Computed values

Sn2S3Se [Cm], sheet, 3 layers / PBE+D3 (remark: doubtful) / hole effective mass (harmonic mean over directions): 0.462 m0
monoclinic Ge2Si7C3 [Cm, No. 8], Bi at the Ge position (4-fold site), sublattice concentration 1/6 / DFT (r2SCAN) (remark: doubtful) / ΔE_sub: 2.24 eV
cubic GaSb / DFT (PBEsol) / ΔEf: -0.12 eV per atom; vs lab value: formation enthalpy -41.8 kJ/mol (298 K)
monoclinic IrRh5(100) [C2/m, No. 12], thickness t = 13.3 Å / DFT (PBEsol) / N(E) within ~0.2 eV of EF: 1.418 states/eV per atom